Computed values

| Formula | System | Functional | Bond length from Cu to the ligand's O on N [Å] | Distance from the Cu center to the coordinated amine nitrogen [Å] | Shortest Cu–O(water) distance [Å] | max. copper–water bond length r(Cu–Ow) [Å] |
|---|---|---|---|---|---|---|
| aqueous [Cu(NH2OH)3(H2O)3]²⁺ ion | octahedral, doublet, ligand bound by 1 O on N and 2 amine N, protonated at O on N ×2 and amine N; ligand, in any protonation state: hydroxylamine | B3LYP-D4/C-PCM with no outer waters | 2.022 | 2.037 | 2.079 | 2.414 |